DFT results

DFT-r2SCAN run on hexagonal In6B (P63/mmc) finished: magnetic moment = 0.00 μB per atom
r2SCAN+rVV10 run on triclinic MgSi2Se5 (P-1) finished: formation energy = -0.70 eV per atom
DFT-r2SCAN run on monoclinic Al2RhO5 (C2/c) finished: volume = 9.2 Å³ per atom
DFT-r2SCAN run on hexagonal Hf6WSb2 (P-62m) finished: bulk modulus = 124 GPa